Calculated properties

| Crystal | Symmetry | Method | Refractive index in PBEsol | Birefringence in PBEsol |
|---|---|---|---|---|
| KFe3O5 | R32 | PBEsol, on the structure from r²SCAN+U, of the electrons alone, at long wavelengths | 3.754 | 0.713 |
| F6MnSi | P-31c, #163 | PBEsol, on the structure from r²SCAN+U, of the electrons alone | 1.498 | 0.025 |
| AsCl3 | P212121, #19 | PBEsol, on the structure from r²SCAN+D4, of the electrons alone | 1.782 | 0.090 |
| ZnTh2TiP2N8 | C2 | PBEsol, on the structure from r²SCAN, of the electrons alone | 2.975 | 0.201 |
| BeCN2 | I-4m2 | PBEsol, on the structure from r²SCAN, of the electrons alone, at long wavelengths | 1.920 | 0.692 |
| O6V2Zn | P-1, #2 | PBEsol, on the structure from r²SCAN, of the electrons alone | 1.646 | 0.113 |
| HgMnO6V2 | I4/mmm, #139 | PBEsol, on the structure from r²SCAN+U, of the electrons alone | 1.929 | 0.115 |